DFT results

1. sodium lead tin fluoride (Na2PbSnF6) [R3]: r2SCAN, static, by perturbation theory d_powder(ω = 0) 1.38 pm/V, static SHG coefficient d for parallel polarizations in the optimal direction 1.98 pm/V
2. BiNaTeS [R3m]: r2SCAN, static, by perturbation theory d_powder(ω = 0) 35.96 pm/V, maximum co-polarised NLO coefficient d in the static limit 52.02 pm/V
3. Li6TiSi2O9 [Cmc21]: r2SCAN, static, by perturbation theory d_powder(ω = 0) 0.81 pm/V, static SHG coefficient d for parallel polarizations in the optimal direction 1.96 pm/V
4. Zn2PN3 [Cmc21]: r2SCAN, static, by perturbation theory d_powder(ω = 0) 3.28 pm/V, static SHG coefficient d for parallel polarizations in the optimal direction 4.18 pm/V